## Sc5Bi (#65)
PBEsol results
density of states within about 0.2 eV of the Fermi level: 1.557 states/eV per atom
shear modulus (Hill average): 29.56 GPa
Young's modulus (Hill average): 76.44 GPa
Poisson's ratio (Hill average): 0.293
longitudinal speed of sound in a polycrystal: 4.422 km/s
transverse speed of sound in a polycrystal: 2.392 km/s

## BaAuSn, (100) slab, approximately 10 Å thick, indexed in the unit cell of the ordered structure
WC results
density of states within about 0.2 eV of the Fermi level: 0.438 states/eV per atom

## TiPd2Au4 (#12)
HSE06 results
density of states within about 0.2 eV of the Fermi level: 0.384 states/eV per atom

## (0001)-oriented VAu3 surface (#194), t_film = 4.6 Å
r²SCAN results
remark: not the ground state
density of states within about 0.2 eV of the Fermi level: 0.823 states/eV per atom
spin polarisation near the Fermi level: 58.89 %
largest spin moment on one atom: 2.646 μB

## WIrRh, (010) slab, film thickness ~9 Å, plane indexed on the ordered lattice, Ru replacing the outermost Ir atoms
r²SCAN results
density of states within about 0.2 eV of the Fermi level: 1.113 states/eV per atom

## (100)-oriented BaZn2AlSn surface (#107), t_film = 6.9 Å
r²SCAN+D3(BJ)+SOC results
density of states within about 0.2 eV of the Fermi level: 0.434 states/eV per atom

## TiPtAu (P4/nmm), (100) surface, 10.1 Å film
AM05 results
density of states within about 0.2 eV of the Fermi level: 0.775 states/eV per atom

## BaSr4Ca (#123)
PBEsol results
density of states within about 0.2 eV of the Fermi level: 1.216 states/eV per atom
shear modulus (Hill average): 6.22 GPa
Young's modulus (Hill average): 15.98 GPa
elastic constant C11: 13.97 GPa
elastic constant C12: 11.71 GPa
elastic constant C13: 10.90 GPa

## Ta2WCu (P4/mmm)
r²SCAN results
density of states within about 0.2 eV of the Fermi level: 0.841 states/eV per atom
mean Fermi velocity: 3.155 10⁵ m/s

## Ag2MoBr6 (R-3), sheet, 1 layer
r²SCAN+rVV10 results
density of states within about 0.2 eV of the Fermi level: 0.689 states/eV per atom
spin polarisation near the Fermi level: 93.03 %
largest spin moment on one atom: 1.970 μB

## HfZrMoZn (#216)
HSE06 results
density of states within about 0.2 eV of the Fermi level: 0.690 states/eV per atom
mean Fermi velocity: 4.351 10⁵ m/s

## Y3Ni2AuIn3 (#189)
HISS results
density of states within about 0.2 eV of the Fermi level: 0.445 states/eV per atom

## (110)-oriented LaSb surface (#123), t_film = 14.6 Å
LDA results
remark: doubtful
density of states within about 0.2 eV of the Fermi level: 0.488 states/eV per atom

## (11-20)-oriented PtSbSe surface (#156), t_film = 15.5 Å
BEEF-vdW results
density of states within about 0.2 eV of the Fermi level: 0.339 states/eV per atom

## (110)-oriented RhCoNiAl3 surface (#99), t_film = 6.2 Å
r²SCAN results
density of states within about 0.2 eV of the Fermi level: 0.430 states/eV per atom
spin polarisation near the Fermi level: 4.45 %
largest spin moment on one atom: 0.851 μB

## Ba3Au, (11-20) slab, approximately 14 Å thick, with Cu on the outermost Au sites
BEEF-vdW results
density of states within about 0.2 eV of the Fermi level: 1.290 states/eV per atom

## IrPtNi2Al4 (#107)
LDA results
density of states within about 0.2 eV of the Fermi level: 0.445 states/eV per atom

## (110)-oriented Mn2CoSn surface (#216), t_film = 8.4 Å
PBEsol results
remark: doubtful: the cells may be in different spin or electronic states, so their differences needn't come from the stated change
density of states within about 0.2 eV of the Fermi level: 0.728 states/eV per atom
spin polarisation near the Fermi level: -18.16 %
largest spin moment on one atom: 3.740 μB

## (001)-oriented Ta4Mo surface (#139), t_film = 8.2 Å
PBEsol results
density of states within about 0.2 eV of the Fermi level: 0.944 states/eV per atom

## Ta2NbWC4 (P4mm), (110) surface, 6.6 Å film
PBEsol results
density of states within about 0.2 eV of the Fermi level: 0.427 states/eV per atom

## (100)-oriented SrTaIr surface (#129), t_film = 11.3 Å
MVS results
density of states within about 0.2 eV of the Fermi level: 0.882 states/eV per atom

## (001)-oriented BaPt4B4 surface (#87), t_film = 3.5 Å
r²SCAN+SOC results
density of states within about 0.2 eV of the Fermi level: 0.294 states/eV per atom

## (110)-oriented Sc2PdCu surface (#123), t_film = 4.6 Å
r²SCAN results
density of states within about 0.2 eV of the Fermi level: 0.829 states/eV per atom

## (110)-oriented Ca2LaCu4Ga2 surface (#12), t_film = 7.8 Å
r²SCAN+SOC results
density of states within about 0.2 eV of the Fermi level: 0.622 states/eV per atom